DFT results

TiWPd<sub>2</sub>Si<sub>2</sub> (P2<sub>1</sub>/m) by r²SCAN => reflectance at 589 nm 52.39 %, optical constant n at 589 nm 3.355, absorption index k at 589 nm 3.037, optical constant n at 193 nm 1.881, absorption index k at 193 nm 2.132
Hf<sub>2</sub>IrRhPd<sub>2</sub>Ga<sub>2</sub> (P-4m2) by r²SCAN => reflectance at 589 nm 36.38 %, optical constant n at 589 nm 2.831, absorption index k at 589 nm 1.767, optical constant n at 193 nm 1.723, absorption index k at 193 nm 2.468
Mg<sub>4</sub>ZrAg<sub>5</sub> (P4/mmm) by TM => reflectance at 589 nm 64.99 %, optical constant n at 589 nm 2.086, absorption index k at 589 nm 3.783, optical constant n at 193 nm 0.809, absorption index k at 193 nm 1.380
NbRu<sub>8</sub> (I4/mmm) by GGA-PBEsol => reflectance at 589 nm 67.94 %, optical constant n at 589 nm 3.656, absorption index k at 589 nm 4.893, optical constant n at 193 nm 0.797, absorption index k at 193 nm 2.546
Ir<sub>3</sub>CuAl<sub>4</sub> (P2/m) by rSCAN => reflectance at 589 nm 51.48 %, optical constant n at 589 nm 2.852, absorption index k at 589 nm 2.945, optical constant n at 193 nm 2.001, absorption index k at 193 nm 1.840
LaTiAl<sub>2</sub>O<sub>6</sub> (P-3m1) by GGA-PBEsol => reflectance at 589 nm 13.26 %, optical constant n at 589 nm 2.143, absorption index k at 589 nm 0.069, optical constant n at 193 nm 2.257, absorption index k at 193 nm 0.936
Pb2NbSnO6 (P4/mmm) by r²SCAN => reflectance at 589 nm 9.836 %, optical constant n at 589 nm 1.876, absorption index k at 589 nm 0.226, optical constant n at 193 nm 2.430, absorption index k at 193 nm 1.595
Sr<sub>2</sub>FeZnO<sub>6</sub> (Fm-3m), at a pressure of 3 GPa by GGA-PBEsol => reflectance at 589 nm 40.03 %, optical constant n at 589 nm 3.054, absorption index k at 589 nm 1.984, optical constant n at 193 nm 1.631, absorption index k at 193 nm 0.212
Hf<sub>4</sub>N<sub>2</sub>AsS (P-6m2), same cell size and shape as Hf<sub>4</sub>C<sub>2</sub>AsS by MS-PBEl => reflectance at 589 nm 56.14 %, optical constant n at 589 nm 3.265, absorption index k at 589 nm 3.404, optical constant n at 193 nm 2.119, absorption index k at 193 nm 1.600
Ag<sub>2</sub>GeSTe<sub>2</sub> (Cmc2<sub>1</sub>), under uniaxial strain of +1.6% in the [100] direction, other dimensions fixed by GGA-PBEsol => reflectance at 589 nm 29.58 %, optical constant n at 589 nm 2.895, absorption index k at 589 nm 1.128, optical constant n at 193 nm 1.541, absorption index k at 193 nm 1.936
Au<sub>4</sub>TeSe<sub>5</sub> (I4/m), same cell size and shape as Ag<sub>4</sub>TeSe<sub>5</sub> by r²SCAN => reflectance at 589 nm 77.28 %, optical constant n at 589 nm 1.762, absorption index k at 589 nm 4.836, optical constant n at 193 nm 0.742, absorption index k at 193 nm 1.527
InB<sub>3</sub>NP<sub>3</sub> (Pm) by SOGGA => reflectance at 589 nm 37.93 %, optical constant n at 193 nm 1.552, absorption index k at 193 nm 2.275